* Mg4ZnIn5 [P4/mmm], (101) surface, 12.6 Å film: DFT-HSE06 (remark: doubtful: it includes the strain energy of another functional's geometry) surface energy 0.6 J m⁻²
* Hg₃Zn₃S₄Se₂ [Pmm2]: DFT-HSE06 calculated largest energy gap near the Fermi level 0.949 eV, calculated gap between the highest occupied and lowest unoccupied levels 0.949 eV
* platinum (Pt), film with its surfaces parallel to the (111) planes, about 9 Å thick, with Ni for the outermost Pt: HISS calculated VBM–CBM gap 0.0 eV
* TiPd₂ [I4/mmm], As incorporated on the Pd sublattice (As_Pd), 1 in 18: r2SCAN+D3(BJ) (remark: doubtful: it includes the strain energy of another functional's geometry) substitution energy E_sub -0.7 eV
* K₂AgVSe₄ [Fddd], As incorporated on the Se sublattice (As_Se), 1 in 16: r2SCAN+rVV10 total magnetization of the cell 1 μB, largest local spin magnetic moment μ_spin 0.310 μB
* Mg₃RuZn₈ [P3m1], Cu incorporated on the Mg sublattice (Cu_Mg) (next to 1 Mg, 3 Ru and 12 Zn), 1 in 9: DFT-r2SCAN average DOS within approximately ±0.4 eV of the Fermi level 0.224 states/eV per atom
* CsRb₃Li₂Sb₂ [Pm]: DFT-r2SCAN (remark: doubtful) hole conductivity effective mass (directional harmonic mean) 2.540 mₑ
* AuCu₂Zn(1 0 0) surface [I-4m2], 9.4 Å film: OFR2 work function φ 4.5 eV
* La₂Ni₃Si₂, film with its surfaces parallel to the (001) planes, about 12 Å thick (on the ordered crystal's own axes), with Pd for the outermost Ni: optB88-vdW average DOS within approximately ±0.2 eV of the Fermi level 0.648 states/eV per atom
* ScHfAg(1 0 0) surface [Pnma], 9.5 Å film: WC (remark: doubtful: it includes the strain energy of another functional's geometry) surface energy 1.7 J m⁻²
* MgZrPtPd [F-43m], neutral Pt-on-Zr antisite (Pt_Zr), 32-atom cell: DFT-PBEsol average DOS within approximately ±0.4 eV of the Fermi level 0.568 states/eV per atom
* RbK₄F₅, film with its surfaces parallel to the (110) planes, about 11 Å thick ({321} on the underlying cubic axes), with Cs for the outermost K: DFT-r2SCAN calculated smallest direct gap 4.995 eV